Simulation summary

formula; system; method; remark; net magnetic moment (spin only) in charge state +1 [μ_B]; d(O–Si), shortest bond of the O atom, q = +1 [Å]; IAO charge on the oxygen atom (q = +1) [e]; maximum on-site spin moment from Hirshfeld partitioning, on O, charge state +1 [μ_B]
O_i near the SiO2/Al0.25Ga0.75N interface, both polar faces of Al0.25Ga0.75N; 0.5 Å into the amorphous SiO2 from interface 2, the N face, (000-1), of Al0.25Ga0.75N against SiO2, bonded to 1 Ga + 1 Si at charge +2, bonded to 1 Ga + 1 Si at charge -2; HSE06 hybrid DFT; "one site in one model; the defect moves or rebonds away from this site"; 1; 1.574; -0.85; 0.52